Compound & Method & Result \\
\hline
a vacancy of Mo in free-standing monolayer MoS2 (2H) under 2% biaxial compression & rev-vdW-DF2 & preferred charge state when the Fermi level lies at the middle of the band gap 0.00 e \\
Si_ad on free-standing ML 2H-WS2 & dielectric-dependent range-separated hybrid r2SCAN & preferred charge state when the Fermi level lies at the middle of the band gap 0.00 e; most positive stable charge state 2 e; stable charge state, min. 0.00 e \\